hybrid DFT (HSE06) gives an O atom (bonded to 2 Si at 1.68 to 1.69 Å and 1 Hf at 2.81 Å; 0.3 Å into the amorphous HfO2 from the interface) in a stack of HfO$_{2}$ layer on the (001) surface of silicon (remark: one small model of the interface) an IAO partial charge on O in the ground state of -0.89 e.
RPBE//rev-vdW-DF2 predicts that the reaction Ti(N(CH3)2)2(C2H5)Cl* → Ti(N(CH3)2)2(C2H4)Cl* + H* on Al-terminated Al3Ti(110) (remark: this method puts whole depositions too far uphill) has a reaction energy at infinite separation of the adsorbed species of 0.53 eV.
PBE0-D3(BJ) gives gaseous BMe2(NHtBu) a coordination bond length B-C, central atom to ligand of 1.580 Å, a coordination bond length B-N, central atom to ligand of 1.401 Å, a central B atomic charge from intrinsic atomic orbitals of 0.33 e and a q$_{Bader}$(B), central atom of 2.06 e.
harmonic transition-state theory on RPBE//rev-vdW-DF2 gives the reaction MoH2Cp2* → MoHCp2* + H* on Mo(110) precovered with 11.4 NH per nm² (1.75 nm² cell) (remark: it may split as it lands; may be too fast, as any rise to the separated fragments isn't counted; the reactant is unbound in this method, so this means little) a log₁₀ of the forward rate constant k$_{f}$ (s⁻¹) at 200 °C of -16.1, a log₁₀ of the forward rate constant k$_{f}$ (s⁻¹) at 300 °C of -11.0 and a log₁₀ of the forward rate constant k$_{f}$ (s⁻¹) at 400 °C of -7.5.
DFT (r2SCAN) gives diffusion of the interstitial Cu along the Σ13 (510)[001] symmetric tilt grain boundary in rock-salt TiN (remark: not checked against measurements) a defect segregation energy with respect to bulk TiN (negative = bound) of -7.45 eV.
PBEsol ΔSCF on r2SCAN+rVV10 geometries gives a surface N atom (bonded to 2 H and Si, and to Hf of the adsorbate; 0.2 Å above the adsorbate-free surface's top heavy atom) beside the adsorbed product of the step N-H* + HfCp(NMe2)3 → N-Hf(NMe2)3* + CpH on (0001) surface of β-Si$_{3}$N$_{4}$ with NH$_{2}$ and NH coverages of 6.0 and 6.0 nm⁻² (at a coverage of 0.67/nm²) (remark: its lab check passed, but had no case like this; the product may have lower forms) a N 1s core-electron binding energy (CEBE) from the adsorbate-free substrate's vacuum level on a scale anchored to one measured line of 402.57 eV and a N 1s BE shift from the substrate signal of 2.02 eV.
PBE0-D3(BJ)//ωB97X-D3(BJ) gives the gas-phase ion-pair formation e⁻ + CoCl2(NMe3) → CoCl2⁻ + NMe3⁺ + e⁻ (remark: not checked against measurements) a 0 K thermochemical threshold energy of 6.44 eV.
optB88-vdW//rev-vdW-DF2 gives the dissociation of adsorbed CCCC into 2 adsorbed C2 on Si-terminated PtSi(011) (lattice parameters b < a < c) (remark: not checked against measurements) a reaction energy at infinite separation of the adsorbed species of 2.30 eV.
rev-vdW-DF2 gives AlF$_{3}$ adsorbed on the W(110) surface (remark: this method missed its lab check on binding energies) a harmonic ΔG$_{ads}$ at 200 °C, 10 Pa of -0.72 eV, a harmonic ΔG$_{ads}$ at 300 °C, 10 Pa of -0.47 eV and a harmonic ΔG$_{ads}$ at 400 °C, 10 Pa of -0.23 eV.
HISS gives oxygen interstitial (O_i) in a-In-Ga-Zn-O with In:Ga:Zn = 1:3:2 (site of a peroxide dumbbell at defect charge 0, one O lying 1.89 Å from Ga and 2.13 Å from In, its partner 1.93 Å from Ga and 2.55 Å from In) (remark: a learned potential made the glass; not checked against measurements, and a related check on crystals missed; a single hole may be bound too weakly; one site in one model) a (0/-1) defect level below the bottom of the conduction band of 0.98 eV, a (-1/-2) defect level below the bottom of the conduction band of 2.29 eV, a (0/-1) defect level above the top of the valence band of 2.70 eV and a (-1/-2) defect level above the top of the valence band of 1.39 eV.
DFT-PBEsol predicts that H_i at the Σ3 (112)[1$\bar{1}$0] STGB in CsCl-type IrAl (solute concentration at the boundary of 1 atom/0.88 nm²) (remark: not checked against measurements) has a Δ(2γ_int) per solute atom in the Rice-Wang model, solute at its most stable site on either fracture surface (negative = embrittling) of -1.27 eV.
r2SCAN+rVV10 predicts that OH-bearing a-Ta$_{2}$O$_{5}$ + 4.7 HF(ads)/nm² in a rearranged geometry (surface area of 1.27 nm² per cell) (remark: a rebuilt layer, which a real surface needn't reach; one patch of a glass that a learned potential made) has a N$_{broken}$ (back bonds, per cell) of 2.
ωB97M-V with measured sublimation enthalpies predicts that the reaction Ru(dmpd)2(g) + 9 H2(g) → Ru(s) + 4 C2H4(g) + 6 CH4(g) (dmpd: 2,4-dimethylpentadienyl) (remark: this method missed its lab check) has a Δ$_{r}$H(298 K) of -4.68 eV.
scalar-relativistic PBE0 gives an isolated pair of neutral F and Sn atoms (lowest electronic state found, relative to the separate atoms) (remark: not checked against measurements) an E$_{int}$ at R = 0.5 Å of 900.5 eV, an E$_{int}$ at R = 0.6 Å of 504.3 eV, an E$_{int}$ at R = 0.7 Å of 297.6 eV, an E$_{int}$ at R = 0.8 Å of 183.8 eV, an E$_{int}$ at R = 0.9 Å of 116.8 eV and an E$_{int}$ at R = 1 Å of 73.23 eV.
r2SCAN+rVV10 gives B3-type GaN with cation-site occupancies of 12.5% Ca and 12.5% Si (zero external stress, random alloy modelled by one Ga$_{36}$Ca$_{6}$Si$_{6}$N$_{48}$ SQS) a mean atomic charge of Ga from Bader analysis of 1.64 e, a mean atomic charge of Si from Bader analysis of 3.12 e, a mean atomic charge of Ca from Bader analysis of 1.44 e and a mean atomic charge of N from Bader analysis of -1.80 e.
r2SCAN on HSE06 geometries predicts that an aluminum–vacancy defect pair (Al$_{\mathrm{Zr}}$–v$_{\mathrm{O}}$) in ordered Hf$_{0.5}$Zr$_{0.5}$O$_{2}$ in No. 7 (polar orthorhombic phase, Hf and Zr in alternate (001) planes, charge +2, spin 1/2, on the O site with 2 Hf and 2 Zr at a mean 2.19 Å, about C1 symmetry, nucleus: Zr with 7 O at 2.04 to 2.51 Å, 2.51 Å from the atom with the most spin) (remark: the isotropic part lacks core polarization; in a test radical the isotropic part was over 25% off the all-electron value) has an axial hyperfine parameter b of ⁹¹Zr (defined by A∥ = a + 2b) of -0.33 MHz.